DFT results

At the PBE+D3(BJ) level, Bi2Te3 (R-3m) (+2.4% biaxial strain in the (0001) plane, other dimensions held) shows a mean distance to the nearest neighbour of 3.134 Å, a shortest distance from Te to its first shell of neighbours of 3.097 Å and a longest distance from Te to its first shell of neighbours of 3.279 Å.
According to PBE, ordered Sn$_{0.8}$Ge$_{0.2}$S$_{0.6}$Te$_{0.4}$ (R3m, rhombohedral) (-1% biaxial strain in the (0001) plane) has a strain normal to the (0001) plane of 1.313 %.
At the rev-vdW-DF2 level, MnNiP2S6 (C2) (-2.4% biaxial strain in the (001) plane) shows a largest spin moment on one atom of 4.005 μB, an energy relative to the unstrained cell of 11.47 meV/atom and a mean in-plane stress, positive in tension of -4.053 GPa.
According to PBE, ordered InGa$_{0.5}$Al$_{0.5}$O$_{3}$ (R3, rhombohedral) has a lattice constant a of 5.260 Å, a lattice constant c of 13.79 Å, a density of 6.367 g/cm³ and a mean distance to the nearest neighbour of 1.974 Å.